DFT results

Task: estimate the anisotropic Eliashberg theory in r2SCAN result for LiSc4O5 (space group I4/m).
Answer: superconducting temperature by anisotropic Eliashberg theory in r2SCAN 2.2 K

Task: estimate the anisotropic Eliashberg theory in r2SCAN result for AuSb3 (space group R-3m).
Answer: superconducting temperature by anisotropic Eliashberg theory in r2SCAN 6.0 K
In the lab, Au0.25Sb0.75 (alloy, simple cubic, Pm-3m) shows a superconducting temperature of 6.7 K (metastable phase).

Q: What does anisotropic Eliashberg theory in r2SCAN give for ScTi3N4 (space group Pm-3m)?
A: The superconducting temperature by anisotropic Eliashberg theory in r2SCAN is 8.9 K.

Q: What does anisotropic Eliashberg theory in r2SCAN give for Ba2In7Ge (space group P-4m2)?
A: The superconducting temperature by anisotropic Eliashberg theory in r2SCAN is 0.2 K.